Crystal & Space group & System & Functional & Remark & Result \\
\hline
IrAl & Pm$\bar{3}$m & titanium diffusion via vacancies, substitutional on the Ir site, paired with V_Ir & DFT (r2SCAN) & - & Bader charge of Ti (in the lowest state) 0.92 e; magnetic moment of Ti (in the lowest state) 1.39 μB; relaxation volume (in the lowest state) -1.6 Å³; shortest Ti-Al distance (in the lowest state) 2.63 Å; shortest Ti-Ir distance (in the lowest state) 2.96 Å \\
bare C54-TiSi2(001) & - & surface Ti atom (bonded to 8 Si, and to P of the adsorbate; 0.1 Å below the adsorbate-free surface's top heavy atom) beside intact adsorbed PCl3, coverage 0.64 per nm² & r2SCAN on r2SCAN+rVV10 geometries & the thin slab distorts; the surface is metastable, as it has a lower form; at best metastable, as a reacted form is lower & Bader charge of Ti (ground state) 1.19 e; Bader charge of Ti (with the core hole, counting its charge) 0.77 e \\
clean TiN(100) surface & - & surface Ti atom (bonded to 5 N, and to Si of the adsorbate; level with the adsorbate-free surface's top heavy atom) beside intact adsorbed SiH3, surface concentration Γ = 0.86 nm⁻² & r2SCAN on r2SCAN+rVV10 geometries & - & Bader charge of Ti (ground state) 1.79 e; Bader charge of Ti (with the core hole, counting its charge) 1.41 e \\
HfC & Fm$\bar{3}$m & Ti$_{i}$ & DFT (r2SCAN) & - & Bader charge of Ti 1.24 e; magnetic moment of Ti 0 μB; relaxation volume 22.0 Å³; shortest Ti-C distance 1.99 Å; shortest Ti-Hf distance 2.40 Å \\
HfZrO$_{4}$ & Pc & Sc$_{Hf}$-Ti$_{Hf}$ complex, polar orthorhombic phase, Hf and Zr in alternate (001) planes, charge -1, atom: Ti with 7 O at 1.83 to 2.44 Å, part of the defect & DFT (r2SCAN) & - & Bader charge of Ti (ground state) 2.31 e \\
o-phase Hf$_{0.5}$Zr$_{0.5}$O$_{2}$ MIM stack with TiN(111) as both electrodes & - & Ti atom (bonded to 1 H at 1.82 Å and 3 N at 2.05 to 2.11 Å; bonded to the added H; in the electrode's outer plane that the polarization points towards) at interstitial H (1.8 Å into the orthorhombic Hf0.5Zr0.5O2 from the electrode's outer plane that the polarization points towards) in a stack & DFT (r2SCAN) & one small model of the interface; the stack's own moments are left out & Bader charge of Ti (ground state) 1.43 e \\
m-ZrO$_{2}$(010) with TiN(001) top and bottom electrodes and 5.5 additional O atoms per nm² & - & Ti atom (bonded to 2 O at 1.92 to 2.06 Å, 4 N at 2.01 to 2.64 Å and 1 C at 2.08 Å; bonded to the added C; 0.4 Å outside the electrode's outer plane) at C on N's site (in the electrode's outer plane) in a stack & DFT (r2SCAN) & one small model of the interface & Bader charge of Ti (ground state) 2.04 e \\